crystal; symmetry; system; theory; magnetic energy difference E_disordered − E_ordered [meV per spin]; ratio of spin-disordered to spin-ordered local moment magnitude [%]; pressure change on spin disordering [GPa]
L10 FePt; P4/mmm; transition: Curie; DFT-r2SCAN; 167; 100; 0.7
B2 ZrCo; Pm-3m; transition: Curie; DFT-r2SCAN; 95; 100; -0.6